{"formula": "zinc-blende ZnTe(110) surface", "case": "8.7 Å film", "xc": "hybrid DFT (HSE06)", "calculated lowest direct band-gap energy E_dir [eV]": 2.623, "measured": "bulk ZnTe (F-43m): band gap 2.2 eV (approximate)"}